First-principles data

The neutral In vacancy in MnAgIn2Se4 (space group I-42m) (32-atom supercell, elemental reference states) was studied in r²SCAN, where its defect formation energy equals -0.5 eV.
Within optB88-vdW, a W dopant on a Mo site in Mo4GaS8 (space group F-43m) (x_W = 25%) (remark: doubtful: the smearing may have much effect on the result) is found to have a total magnetic moment per cell of 0.000 Bohr magnetons and a largest atomic spin magnetic moment of 0.001 Bohr magnetons.
Co3Ni3Cu4 (space group P3m1) was studied in BEEF-vdW, where its DOS within ~0.4 eV of E_F equals 0.832 states/eV per atom, its DOS spin polarization near E_F equals -49.68 % and its largest atomic spin magnetic moment equals 1.731 Bohr magnetons.
A freestanding sheet of Pd2S3 (space group Pmmn) (1L nanosheet) was studied in HISS (remark: doubtful: this k-mesh is coarse for a metal), where its ionisation energy equals 6.3 eV.
Within HSEsol, Ca3Ir4Sn4 (space group I-43m) is found to have a DOS within ~0.4 eV of E_F of 0.400 states/eV per atom.
Within r²SCAN, Lu substituting for Sr in SrCa3O4 (space group Pm-3m) (1 in 4) (remark: doubtful: the moment doesn't fit the electron count, so bands are partly filled on this k-mesh) is found to have a total magnetic moment per cell of 0.777 Bohr magnetons and a largest atomic spin magnetic moment of 0.022 Bohr magnetons.
The neutral H interstitial in CdZn4S5 (space group Cm) (supercell of 30 atoms) was studied in optB88-vdW, where its total magnetic moment per cell equals 0.925 Bohr magnetons and its largest atomic spin magnetic moment equals 0.169 Bohr magnetons.
BeCd3HgS5 (space group P1) was studied in PBEsol, where its heat of formation equals -0.6 eV per atom.